H_i near the amorphous-SiO₂/β-Ga₂O₃(010) heterointerface, depth of 0.6 Å in amorphous SiO₂ from interface 2, 1 O neighbor(s) in charge state +1, 1 Ga neighbor(s) in charge state -1 by HISS (remark: one site in one model; shallow levels aren't counted) => stable charge with the Fermi level at the VBM of β-Ga₂O₃ 1 e, most stable charge state q with Fermi level at the conduction-band minimum of β-Ga₂O₃ -1 e